Simulation summary

Re2SSe3 (space group P3m1), on the lattice of W2SSe3 by PBE+D3(BJ) => DOS within ~0.2 eV of E_F 0.837 states/eV per atom
Mn2SSe (space group P-6m2), +2% uniaxial strain along [1-100], other dimensions held by PBEsol (remark: doubtful) => DOS within ~0.2 eV of E_F 0.180 states/eV per atom, average v_F 3.091 10⁵ m/s
hexagonal WN (space group P63mc, hexagonal) by r2SCAN => DOS within ~0.2 eV of E_F 0.655 states/eV per atom, average v_F 4.067 10⁵ m/s
TaS2, sheet, on the lattice of HfS2 by PBE => DOS within ~0.2 eV of E_F 0.744 states/eV per atom
V2Te2P, sheet by r2SCAN => DOS within ~0.2 eV of E_F 0.617 states/eV per atom
tetragonal Si3CGe2 (space group I-4m2, tetragonal) by PBE (remark: doubtful) => DOS within ~0.2 eV of E_F 0.076 states/eV per atom
rhombohedral InAlNAs (space group R3m, rhombohedral), keeping the InGaNAs lattice by MS2 => DOS within ~0.2 eV of E_F 0.306 states/eV per atom
211 MAX phase Zr2AlC by BLYP => DOS within ~0.2 eV of E_F 0.350 states/eV per atom
monoclinic Ca2VPtO6 (space group C2/m, monoclinic) by PBEsol => DOS within ~0.2 eV of E_F 0.283 states/eV per atom, electron spin polarization in an energy window around E_F 88.12 %, maximum site-projected spin moment 0.888 μ_B
monoclinic Ti5WC3 (space group Cm, monoclinic), +3.38% [010]/[100] shear strain by PW91 => DOS within ~0.2 eV of E_F 0.637 states/eV per atom
CsCl-type InRh (space group Pm-3m, cubic) by PBEsol => DOS within ~0.2 eV of E_F 0.565 states/eV per atom, average v_F 4.038 10⁵ m/s
tetragonal TiVO4 (space group I-4m2, tetragonal), at 16 GPa by LAK => DOS within ~0.2 eV of E_F 0.365 states/eV per atom, electron spin polarization in an energy window around E_F 98.84 %, maximum site-projected spin moment 0.979 μ_B
InBi (space group Immm) by r2SCAN => DOS within ~0.2 eV of E_F 0.401 states/eV per atom, average v_F 12.47 10⁵ m/s
trigonal Zn3Se2Te (space group P-3m1, trigonal) by WC => DOS within ~0.2 eV of E_F 0.212 states/eV per atom
orthorhombic BiSbSe3 (space group Immm, orthorhombic) by LDA => DOS within ~0.2 eV of E_F 0.500 states/eV per atom
Lu2RhCoC2 (space group Pmmm), +1.5% biaxial strain in the (100) plane, other dimensions held by PBE => DOS within ~0.2 eV of E_F 0.576 states/eV per atom